{"compound": "Cu11Sb3", "space_group": "Pm", "system": "Pd substituting for Cu (site 6 of 6), 1 in 22", "method": "PET-OMat-S (machine-learned potential)", "energy of substitution [eV]": -0.74}
{"compound": "Zr₂NiGeSi", "space_group": "C2/m", "method": "r²SCAN", "mean interatomic distance between nickel and its 4 nearest neighbouring atoms [Å]": 2.349}
{"compound": "In₅P₄As", "space_group": "C2/m", "system": "Va_In⁰ (site 1 of 3), pure-element reservoirs, 30-atom supercell", "method": "r²SCAN", "formation enthalpy [eV]": 2.38}
{"compound": "Pd₃Te₂ (palladium telluride)", "space_group": "R32", "system": "(0001) surface plane, film 5.3 angstroms in thickness", "method": "HISS", "workfunction [eV]": 4.88}
{"compound": "Pb₂CdSeTe₂", "space_group": "C2/m", "system": "(110) surface plane, film 8.3 angstroms in thickness", "method": "PET-OMAD-S (machine-learned potential)", "surface energy γ [J m-2]": 0.27}
{"compound": "MgScCu₂Ga₂ intermetallic", "space_group": "P-3m1", "method": "LDA", "electronic density of states near the Fermi level (within about 0.4 eV) [states/eV per atom]": 0.429}
{"compound": "Ba₂NiTe₄O₁₀Cl₂", "space_group": "P-1", "method": "DSH", "calculated maximum bandgap in the neighbourhood of the Fermi energy [eV]": 6.077, "calculated E_gap (HOMO-LUMO) [eV]": 6.077, "maximum local spin moment [μB]": 1.819}
{"compound": "CoPd₂ intermetallic", "space_group": "C2/m", "system": "(100) surface plane, film 9.7 angstroms in thickness", "method": "HISS", "workfunction [eV]": 4.48}
{"compound": "InBiTe2", "space_group": "R-3m", "method": "PBEsol", "remark": "without LO-TO splitting", "highest-frequency Γ mode without LO–TO splitting [cm⁻¹]": 105}
{"compound": "Zr2TiCN2", "space_group": "P3m1", "system": "Mo substituting for Zr (next to 3 C and 3 N), 25% Mo", "method": "PBEsol+DMFT", "maximum dynamically screened moment of a d shell in the paramagnetic state [μB]": 0.196, "max. instantaneous d moment [μB]": 1.755}
{"compound": "ZrTi₂O₆ (zirconium titanium oxide)", "space_group": "C2", "system": "Va_Zr⁰, 36-atom simulation cell", "method": "PBEsol", "average displacement of first-nearest-neighbor atoms away from the defect site [Å]": -0.120, "greatest distance moved by any host atom [Å]": 1.334}
{"compound": "BaPdO₃ (barium palladium oxide)", "space_group": "C2/m", "system": "(100) surface plane, film 14.6 angstroms in thickness", "method": "r2SCAN+rVV10", "surface energy γ [J m-2]": 0.68}
{"compound": "Hg₃STe₂", "space_group": "Cmc2₁", "system": "(100) surface plane, film 13.4 angstroms in thickness", "method": "PBEsol", "surface energy γ [J m-2]": 0.15}
{"compound": "GaAlB2P4", "space_group": "Cm", "system": "neutral P vacancy (site 3 of 4), 32-atom cell", "method": "r²SCAN", "average displacement of first-nearest-neighbor atoms away from the defect site [Å]": 0.214, "greatest distance moved by any host atom [Å]": 1.735}
{"compound": "RhPdO₂ delafossite", "system": "Va_Rh⁰, 28-atom simulation cell", "method": "HSE12s", "remark": "doubtful: a missing or small moment may come from starting with too little spin, or none", "electronic density of states near the Fermi level (within about 0.4 eV) [states/eV per atom]": 0.333}
{"compound": "AuCu2Sn4", "space_group": "R-3m", "system": "(10-11) surface, 11.2 Å film", "method": "r²SCAN", "surface energy γ [J m-2]": 0.61}
{"compound": "monoclinic WO3", "space_group": "P21/c", "system": "Ir substituting for W (site 2 of 2), 1 in 8", "method": "optB88-vdW", "remark": "doubtful: the moment doesn't fit the electron count, so bands are partly filled on this k-mesh", "net spin magnetisation per cell [μB]": 2.333, "maximum local spin moment [μB]": 0.894}
{"compound": "Sr3MnN3", "space_group": "Cmcm", "system": "Zn substituting for Mn, 1 in 4", "method": "PBEsol", "energy of substitution [eV]": 1.56}
{"compound": "OsSbTe", "space_group": "P2₁/c", "method": "PBEsol", "atomic volume [Å3/atom]": 22.0}
{"compound": "Zr₃Ti₂Pt₃ intermetallic", "space_group": "P6₃/mcm", "system": "Va_Pt⁰, pure-element reservoirs, 32-atom supercell", "method": "r2SCAN+D3(BJ)-ATM", "formation enthalpy [eV]": 4.55}
{"compound": "FeNiZn₂ intermetallic", "space_group": "P4mm", "system": "Fe_Zn⁰ (next to 4 Ni and 8 Zn), 32-atom simulation cell", "method": "PBEsol", "average displacement of first-nearest-neighbor atoms away from the defect site [Å]": -0.033, "greatest distance moved by any host atom [Å]": 0.036}
{"compound": "UFeSi (uranium iron silicide)", "space_group": "Pnma", "system": "(010) surface plane, film 3.8 angstroms in thickness", "method": "PBEsol", "workfunction [eV]": 4.29}
{"compound": "Sc₂PdGa₃ intermetallic", "space_group": "P6₃/mmc", "system": "(10-10) surface plane, film 4.6 angstroms in thickness", "method": "PET-OMat-S (machine-learned potential)", "surface energy γ [J m-2]": 1.08}
{"compound": "HfTi₂SnS₈ (hafnium titanium tin sulfide)", "space_group": "P2/m", "system": "Hfᵢ⁰, 24-atom simulation cell", "method": "rev-vdW-DF2", "electronic density of states near the Fermi level (within about 0.4 eV) [states/eV per atom]": 0.442}
{"compound": "Zn₂Al₇ intermetallic", "space_group": "P-31m", "system": "(10-10) surface plane, film 4.2 angstroms in thickness", "method": "HISS", "calculated Eg [eV]": 0.00}
{"compound": "Ba₂Pt₆AlP (barium platinum aluminum phosphide)", "space_group": "R-3m", "method": "r2SCAN+SOC", "remark": "doubtful: it includes the strain energy of another functional's geometry", "E_f [eV/atom]": -0.87}
{"compound": "Pt₂Cu intermetallic", "space_group": "P-1", "method": "r2SCAN+SOC", "electronic density of states near the Fermi level (within about 0.4 eV) [states/eV per atom]": 0.803}
{"compound": "NaSO₄", "space_group": "P-1", "system": "(001) surface plane, film 5.8 angstroms in thickness", "method": "SOGGA", "remark": "doubtful: it includes the strain energy of another functional's geometry", "surface energy γ [J m-2]": 0.21}
{"compound": "CdHg₂Zn₂Se₅ (cadmium mercury zinc selenide)", "space_group": "I-4m2", "system": "(100) surface plane, film 4.2 angstroms in thickness", "method": "PBEsol", "surface energy γ [J m-2]": 0.24}
{"compound": "Pb3Se2Te", "space_group": "P-3m1", "system": "(11-20) surface, 4.4 Å film", "method": "SevenNet-0 (machine-learned potential)", "surface energy γ [J m-2]": 0.15}
{"compound": "Hg₂Zn₅Cd₃S₂Te₈", "space_group": "P1", "method": "Stillinger-Weber (force field)", "atomic volume [Å3/atom]": 29.0}
{"compound": "K₂CuVS₄ (potassium copper vanadium sulfide)", "space_group": "Fddd", "method": "PBEsol", "calculated maximum bandgap in the neighbourhood of the Fermi energy [eV]": 1.223, "calculated E_gap (HOMO-LUMO) [eV]": 1.223}